Calculated properties

Compound	Symmetry	System	Theory	Remark	Result
orthorhombic Fe$_3$Co$_4$NiB$_4$	Cmm2	neutral point defect Fe$_{\mathrm{Co}}$ (next to 4 B, 3 Co, 5 Fe and 3 Ni), 36-atom cell	hybrid DFT (HSE06)	-	N(E) within ~0.4 eV of E$_F$ 0.236 states/eV per atom; spin polarization near the Fermi level -2.75 %; total magnetic moment per cell 44.63 μ_B; largest on-site spin moment 3.001 μ_B
SrCaPd2P2	Pmm2	-	MACE-MPA-0 (machine-learned potential)	-	bulk modulus B$_0$ 74 GPa
orthorhombic La$_3$Pt$_3$P$_2$	Cmcm	(110) facet, 7.8 Å film	rev-vdW-DF2	-	work function φ 3.91 eV
cubic PuPd$_2$	Fd-3m	-	SevenNet-0 (machine-learned potential)	-	bulk modulus B$_0$ 86 GPa
orthorhombic ZrAu$_3$	Pmmn	(100) facet, 12.0 Å film	DFT (PBEsol)	-	work function φ 4.71 eV
monoclinic strontium pyrotantalate	C2/m	(110) facet, 11.2 Å film	HSE12s+SOC	doubtful: it includes the strain energy of another functional's geometry	γ$_{surf}$ 0.59 J m-2
trigonal RbNaTeBr$_6$	P312	neutral point defect O$_{\mathrm{i}}$, 27-atom cell	hybrid DFT (HSE06)	-	computed maximum gap around the Fermi energy 2.700 eV; computed energy gap between occupied and unoccupied states 2.700 eV
tetragonal Sc$_2$NiIn	P4/mmm	(110) facet, 6.7 Å film	DFT (r2SCAN)	-	average distance from each atom to its closest neighbor 2.756 angstrom; z$_{max}$ − z$_{min}$ of the slab's atomic positions 4.767 angstrom; shortest interatomic distance 2.485 angstrom
tetragonal Zr$_4$FeCo	I422	neutral point defect Va$_{\mathrm{Zr}}$, 24-atom cell	DFT (r2SCAN)	-	average nearest-neighbor outward relaxation at the defect site 0.053 angstrom; maximum host-atom displacement 0.258 angstrom
2H-silver aluminium oxide	-	vanadium incorporated on the aluminum sublattice, 1 in 8	PBEsol+DMFT	-	maximum long-time d-shell magnetic moment in the paramagnetic phase 1.945 μ_B; maximum instantaneous local moment of a d shell 2.154 μ_B
HfPdNiAl	P63mc	neutral Ni vacancy, 32-atom cell, from the pure elements	PET-OMat-S (machine-learned potential)	-	formation energy 1.97 eV
trigonal Ba$_2$CdZnO$_2$S$_2$	P3m1	(11-20) facet, 4.1 Å film	hybrid DFT (HSE06)	-	computed band-gap energy 3.54 eV